First-principles data

DFT-r2SCAN gives FeHfSi in P-62m, No. 189 a magnetic moment per atom of 0.0 Bohr magnetons per atom.
r2SCAN+U gives Fe3In2GaO9 in P63/mcm a magnetic moment per atom of 0.0 Bohr magnetons per atom.
r2SCAN+U predicts that O<sub>7</sub>V<sub>3</sub> in C2/c, No. 15 (remark: the magnetic order is undecided) has a magnetic moment per atom of 0.1 Bohr magnetons per atom.
DFT-r2SCAN predicts that IrO<sub>4</sub>Ti in P-3m1, No. 164 (remark: the magnetic order is undecided) has a magnetic moment per atom of 0.0 Bohr magnetons per atom.